First-principles data

Compound	Case	Theory	Shortest bond from adsorbate C to surface Rh [Å]	Largest change in C-O bond length on adsorption [Å]
Rh(111) with adsorbed CO and no other surface species or termination layer	intact molecule, surface coverage 1.01 nm^-2	r²SCAN+rVV10	2.06	0.056